Simulation summary

crystal, case, method, remark, result
gas-phase reaction HN(CH3)2 → CH3NH + CH3, -, CCSD(T)//PBE0-D3(BJ), -, enthalpy of reaction at 298 K 336.2 kJ/mol
rutile germanium(IV) oxide, "O vacancy, charge +2, no free-carrier scattering, 1e20 defects/cm³, averaged over directions", HSE06 (partly with r²SCAN force constants) + T-matrix and Boltzmann transport, the same calculation in r2SCAN missed its lab check on dopants that give free carriers; the defect's scattering is probably a little low; a lower structure may have been missed; this charge state may not be the stable one, phonon thermal conductivity at 200 K 64.9 W/m-K; phonon thermal conductivity at 400 K 30.6 W/m-K; phonon thermal conductivity at 600 K 20.3 W/m-K
anatase TiO2 with 1 S for O in 8 formula units, stress-free, DFT-PBEsol, the same calculation in r2SCAN+rVV10 missed its lab check; these methods wrongly put other TiO2 phases below rutile, energy relative to rutile -46.9 meV per formula unit
sinoite (disilicon dinitride oxide), "O vacancy defect, charge +1, spin 1/2, about Cs symmetry, nucleus: Si with 1 O at 1.62 Å and 3 N at 1.71 to 1.75 Å, 3.0 Å from the atom with the most spin, mean of 2 alike", DFT-HSE06, this charge is never the stable one; the isotropic part lacks core polarization, ²⁹Si HFC A_xx (principal value of smallest magnitude) -6.87 MHz; ²⁹Si A-tensor principal component of second-largest magnitude -7.11 MHz; ²⁹Si principal hyperfine coupling constant of largest magnitude -9.79 MHz
gaseous MoF(OH), name: fluoro(hydroxo)molybdenum, PBE0-D3(BJ)//ωB97X-D3(BJ), not checked against measurements; a ground state's spin is unsure, adiabatic electron affinity (EA_a) 0.95 eV; negative-ion vertical detachment energy 1.62 eV
the reaction BH2Cl* → BH2* + Cl* on Ni(111), -, optB88-vdW//rev-vdW-DF2, the same calculation in rev-vdW-DF2 missed its lab check, "E_a from the adsorbed reactant 0.26 eV; E_a,app (from the gas-phase reactant) -1.51 eV"
amorphous In-Ga-Zn oxide (In:Ga:Zn = 3:2:1), "O atom (neighbours Ga at 1.84 Å (which has 4 O), Ga at 1.88 Å (4 O), Zn at 2.02 Å (5 O); H at 2.22 Å; 2.22 Å from the defect) at interstitial H (charge 0; as H on metal; nearest metals Zn at 1.7 Å, Zn at 2.3 Å, Ga at 2.9 Å, Ga at 3.2 Å and Ga at 3.3 Å)", HSE06 on r²SCAN geometries, a learned potential made the glass; the structure isn't a minimum in HSE06; this form is never the stable one in HSE06, A_iso(¹⁷O) -41.6 MHz; ¹⁷O hyperfine principal value (smallest in magnitude) -23.9 MHz; oxygen-17 principal hyperfine parameter A of intermediate magnitude -24.3 MHz; ¹⁷O hyperfine coupling A_zz (largest-magnitude principal value) -76.6 MHz
one Ar atom on free-standing monolayer h-BN with a four-atom hole (one N and its three neighbours) whose 6 rim atoms are replaced by O, -, transition-state theory on RPBE-D3(0) on r²SCAN+rVV10 geometries, "not checked against measurements; rough, by a factor of ten or more; no tunnelling", "log10 of the through-sheet barrier-crossing rate (s⁻¹ per pore, from the gas phase at 1 bar, 25 °C) -21.9; log10 of the through-sheet barrier-crossing rate (s⁻¹ per pore, from the gas phase at 1 bar, 400 °C) -6.4"